Calculated properties

rhombohedral Mg₂Zn [R32] by PBE -> near-Fermi-level density of states (DOS, window half-width ≈ 0.2 eV) 0.322 states/eV per atom, energy relative to the P-6m2 phase -2.52 meV/atom
MoSn2S6 [C2/m] by LDA (VWN) -> near-Fermi-level density of states (DOS, window half-width ≈ 0.2 eV) 0.587 states/eV per atom, largest local magnetic moment (spin contribution) 0.000 μB
CaC2-type yttrium dicarbide by optB88-vdW -> near-Fermi-level density of states (DOS, window half-width ≈ 0.2 eV) 0.252 states/eV per atom, mean Fermi speed 9.460 10⁵ m/s
monoclinic CrFeB₈ [P2/m] by LAK -> near-Fermi-level density of states (DOS, window half-width ≈ 0.2 eV) 0.091 states/eV per atom
monoclinic Zr₅C₂N₃ [C2/m] by revPBE -> near-Fermi-level density of states (DOS, window half-width ≈ 0.2 eV) 0.280 states/eV per atom
Nb2W3C2N3 [P-6m2], +2% biaxial strain in the (0001) plane by WC -> near-Fermi-level density of states (DOS, window half-width ≈ 0.2 eV) 0.269 states/eV per atom
trigonal HfTiSe₂Te₂ [P3m1], (0001) plane strained biaxially by -1.5% by PBE+D3(BJ) -> near-Fermi-level density of states (DOS, window half-width ≈ 0.2 eV) 0.368 states/eV per atom, energy difference ΔE with respect to the unstrained lattice 4.262 meV/atom, mean in-plane normal stress in the tension-positive convention -1.679 GPa
CaCuNiP2 [I-4m2], on the lattice of CaAgNiP2 by PBEsol -> near-Fermi-level density of states (DOS, window half-width ≈ 0.2 eV) 0.299 states/eV per atom
orthorhombic SnSi₂CGe₂ [Imm2], (010) plane strained biaxially by -2.4% by PBE -> near-Fermi-level density of states (DOS, window half-width ≈ 0.2 eV) 0.021 states/eV per atom, energy difference ΔE with respect to the unstrained lattice 13.87 meV/atom, mean in-plane normal stress in the tension-positive convention -4.794 GPa
rhombohedral RuCo [R-3m] by PBEsol (remark: not the ground state) -> near-Fermi-level density of states (DOS, window half-width ≈ 0.2 eV) 1.382 states/eV per atom, mean Fermi speed 4.054 10⁵ m/s, spin polarisation near the Fermi level -17.67 %, largest local magnetic moment (spin contribution) 1.146 μB
rock salt vanadium mononitride by rSCAN -> near-Fermi-level density of states (DOS, window half-width ≈ 0.2 eV) 0.830 states/eV per atom, mean Fermi speed 4.319 10⁵ m/s
hexagonal WZrRuN₃ [P-6], lattice fixed to that of TaZrRuN₃ by PBEsol -> near-Fermi-level density of states (DOS, window half-width ≈ 0.2 eV) 0.730 states/eV per atom